First-principles data

[r²SCAN+rVV10] LiMo4B4 (0 0 1) in P-4m2: E_vac − E_F = 2.98 eV
[r²SCAN+rVV10] ThSnI6 in P-31c: cell volume per atom = 44.8 Å³/atom
[r²SCAN] Ba2Cu7Se6 in Amm2: net magnetization = 0.00 μ_B/atom
[BEEF-vdW] Li7Mg4Rh11Ga22 in C2/m: density = 7.14 g/cc, DOS(E_F) = 0.38 per eV per atom
[r²SCAN] Ir5Ga3B2 in P4/mbm: net magnetization = 0.00 μ_B/atom
[r²SCAN] Si: the Si(001) surface with 2 As, 1 P and 1 H added, structure 6ce82b: total energy change from the initial state = -4.22 eV
[LDA] Zn2GaSe3Cl in P1: heat of formation = -0.75 eV per atom
[r²SCAN] TlPb2Br4Cl3 in C2/m: electronic dielectric permittivity ε_el (r2SCAN meta-GGA) = 4.95